First-principles data

| crystal | space group | measured | functional | bulk modulus B_0 [GPa] |
|---|---|---|---|---|
| Mg3S4 | P-3m1 | - | r²SCAN | 72 |
| zinc-blende gallium monoarsenide | F-43m | bulk modulus 75 GPa (cubic) | r²SCAN | 72 |
| CdZn4Si2O8(O2) | C2221 | - | r²SCAN | 106 |
| hexagonal YIrZn | P-62m | - | r²SCAN | 121 |
| monoclinic NbW₉ | P2/m | - | r²SCAN | 304 |
| cubic TiV | Pm-3m | - | r²SCAN | 121 |
| tetragonal Mn₂FeCoNi₂ | P4mm | - | r²SCAN | 158 |
| orthorhombic Ba₃ReN₄Br | Pnma | - | r2SCAN+rVV10 | 58 |